Calculated properties

hybrid DFT (HSE06) gives H1 N2 Sr2 (C2/c, No. 15) a density of states N(E) averaged over approximately E_F ± 0.4 eV of 0.193 states/eV per atom. optB86b-vdW gives ordered NbS0.75Se1.25 (P3m1, No. 156) (+2.4% uniaxial strain along [1-100], other dimensions held) a density of states N(E) averaged over approximately E_F ± 0.4 eV of 0.742 states/eV per atom. WC gives Sn1 Ti3 (Pm-3m, No. 221) a density of states N(E) averaged over approximately E_F ± 0.4 eV of 1.516 states/eV per atom. DFT (LDA) gives Ge2 Nb1 Ti1 Zr2 (P-4m2, No. 115) a density of states N(E) averaged over approximately E_F ± 0.4 eV of 0.604 states/eV per atom. DFT (r2SCAN) predicts that Pd3Cu2AuIn6 (R-3) has a density of states N(E) averaged over approximately E_F ± 0.4 eV of 0.405 states/eV per atom, a highest zone-center phonon frequency of the computed cell of 211.9 cm^-1 and an E_mix (ref. PdAuIn2 and PdCuIn2, both P-3m1) of 8.219 meV per atom. DFT (r2SCAN) predicts that ordered Ti3In0.5Ga0.5N (Fm-3m, No. 225) has a density of states N(E) averaged over approximately E_F ± 0.4 eV of 1.076 states/eV per atom and a highest zone-center phonon frequency of the computed cell of 610.3 cm^-1. MS-B86bl predicts that Fe1 In1 Nb1 Ni1 (Imm2, No. 44) has a density of states N(E) averaged over approximately E_F ± 0.4 eV of 0.500 states/eV per atom, a spin polarization ratio near the Fermi energy of 3.97 % and a largest atomic spin magnetic moment of 1.586 Bohr magnetons. DFT (PBEsol) predicts that Ta4Cu3 (P6/mmm) has a density of states N(E) averaged over approximately E_F ± 0.4 eV of 0.807 states/eV per atom, an isotropic shear modulus μ (Hill approximation) of 93.04 GPa, an aggregate Young's modulus Y (VRH) of 242.3 GPa, a single-crystal elastic constant C11 of 337.7 GPa, a single-crystal elastic constant C12 of 159.7 GPa and a single-crystal elastic constant C13 of 109.1 GPa. optB86b-vdW gives Co1 Pd3 Si8 (Cmmm, No. 65) a density of states N(E) averaged over approximately E_F ± 0.4 eV of 0.273 states/eV per atom. hybrid DFT (HSE06) predicts that In5 Ni6 Sn1 (R32, No. 155) has a density of states N(E) averaged over approximately E_F ± 0.4 eV of 0.349 states/eV per atom. N12 gives TiTe2 (Pbcn) a density of states N(E) averaged over approximately E_F ± 0.4 eV of 0.627 states/eV per atom. PBEsol+SOC gives L10 CoPd (remark: not the ground state) a density of states N(E) averaged over approximately E_F ± 0.4 eV of 1.981 states/eV per atom, a largest atomic spin magnetic moment of 1.698 Bohr magnetons and a largest single-atom μ_orb (magnitude) of 0.121 Bohr magnetons. In experiments on CoPd (phase not stated), the ordered moment is 2 μB (for Co, neutron diffraction). DFT (PBEsol) predicts that In (I4/mmm) has a density of states N(E) averaged over approximately E_F ± 0.4 eV of 0.450 states/eV per atom and a highest zone-center phonon frequency of the computed cell of 119.1 cm^-1. HSE12s gives Ag1 Co1 Sc1 Zn1 (Imm2, No. 44) a density of states N(E) averaged over approximately E_F ± 0.4 eV of 0.428 states/eV per atom, a spin polarization ratio near the Fermi energy of 4.85 % and a largest atomic spin magnetic moment of 1.972 Bohr magnetons. HSE03 predicts that Gd1 Mg10 Y1 (C2/m, No. 12) has a density of states N(E) averaged over approximately E_F ± 0.4 eV of 0.500 states/eV per atom, a spin polarization ratio near the Fermi energy of -1.02 % and a largest atomic spin magnetic moment of 7.544 Bohr magnetons. SOGGA11 gives Pd6In3Mg2Ga (Cmmm) a density of states N(E) averaged over approximately E_F ± 0.4 eV of 0.401 states/eV per atom.